First-principles data

With r2SCAN+rVV10, we obtain for tristrontium tungstate (P21/c, No. 14) an electron polaron level depth (E_CBM − ε_pol) of 1.32 eV, an E_ST (electron) of 0.37 eV and a small electron polaron binding energy on a metal or metalloid site of 0.37 eV. Calculations on Ca2Ta2O7 (Fd-3m) with DFT-r2SCAN yield an electron polaron level depth (E_CBM − ε_pol) of 0.86 eV, an E_ST (electron) of 0.23 eV and a depth of the self-trapped electron level on Ta of 0.86 eV. With DFT-r2SCAN, we obtain for O5 Pb3 Ti1 (P21, No. 4) an electron polaron level depth (E_CBM − ε_pol) of 1.03 eV, an E_ST (electron) of 0.02 eV and a small electron polaron binding energy on a metal or metalloid site of 0.02 eV. With DFT-r2SCAN, we obtain for B-Nb2O5 (C2/c) an electron polaron level depth (E_CBM − ε_pol) of 0.67 eV, an E_ST (electron) of 0.05 eV and a depth of the self-trapped electron level on Nb of 0.67 eV.